First-principles data

CoNiSnSi (space group P4mm, no. 99); GGA-PBEsol (remark: doubtful: it includes the strain energy of another functional's geometry); formation energy -0.18 eV atom⁻¹
Zr₂MoWO₁₀ (space group Cm, no. 8); GGA-PBE (remark: doubtful: it includes the strain energy of another functional's geometry); formation energy -2.63 eV atom⁻¹
InSbTe₂Se, two-dimensional crystal; MACE-MPA-0 (machine-learned potential); formation energy -0.26 eV atom⁻¹
HfZr₅N₆ (space group C2/m, no. 12); PET-OMAD-S (machine-learned potential); formation energy -1.97 eV atom⁻¹
Mg₆SiSn₂ (space group Immm, no. 71); PBEsol+D3; formation energy -0.18 eV atom⁻¹
MgSc2Al (space group Fm-3m); GGA-PBE (remark: doubtful: it includes the strain energy of another functional's geometry); formation energy -0.28 eV atom⁻¹
Rb2CdCl4 (space group I4/mmm); PET-MAD-S 1.6 (machine-learned potential); formation energy -1.91 eV atom⁻¹
Ga₄AlP₂As₃ (space group R3m, no. 160); r²SCAN (remark: doubtful: it includes the strain energy of another functional's geometry); formation energy -0.51 eV atom⁻¹
TiBr₄ (space group P2/c, no. 13); PET-MAD-S 1.6+D3(BJ) (machine-learned potential); formation energy -1.56 eV atom⁻¹ [experimental value: TiBr4 (Pa-3): formation enthalpy = -155 kcal/mol, or -1.34 eV/atom (298 K)]
Ga₃Al₃AsP₅ (space group Cm, no. 8); PBE+D3(BJ) (remark: doubtful: it includes the strain energy of another functional's geometry); formation energy -0.46 eV atom⁻¹
SrAlSi (space group P6̄m2, no. 187); r²SCAN; formation energy -0.47 eV atom⁻¹
MnFe₂Co (space group P4mm, no. 99); RPBE (remark: doubtful: it includes the strain energy of another functional's geometry); formation energy 0.04 eV atom⁻¹